With r2SCAN+rVV10, we obtain for AsInSeTa [P3m1] a largest atomic moment of 0.15 μB, a magnetisation of 0.04 T and a size of the spin polarisation at Fermi level of 17 %.

With r²SCAN, we obtain for CaPbS₂ [I4₁/amd] a shear modulus of 35 GPa and a Young's modulus of 87 GPa.